Benchmark for SrZnSi (P63/mmc)

Lattice constant c
- calculated, DFT (PBEsol): 8.917 Å
- calculated, r2SCAN meta-GGA: 9.039 Å
- experiment: 9.02 Å (Ni2In type, X-ray diffraction)

Lattice constant a
- calculated, r2SCAN meta-GGA: 4.271 Å
- calculated, DFT (PBEsol): 4.237 Å
- experiment: 4.3 Å (Ni2In type, X-ray diffraction)

Density
- calculated, HSE06 hybrid DFT: 4.16 g/cm³
- calculated, r²SCAN+rVV10: 4.26 g/cm³
- calculated, r2SCAN meta-GGA: 4.21 g/cm³
- calculated, DFT (PBEsol): 4.338 g/cm³
- calculated, DFT (PBE): 4.15 g/cm³
- experiment: 4.13 g/cm³ (Ni2In type, direct density measurement)